DFT results

Crystal & Case & Functional & Remark & Initial-state Ti 2p core-level binding-energy shift relative to the perfect crystal, averaged over 2 atoms 2.9 Å from the defect center [eV] & Initial-state Ti 2p core-level binding-energy shift relative to the perfect crystal, averaged over 2 atoms 3.6 Å from the defect center [eV] \\
\hline
rutile (O$_{2}$Ti) & rhodium substituting for titanium, charge state -1 & r2SCAN meta-GGA & such values missed their lab check, which had only other elements & -0.12 & -0.07 \\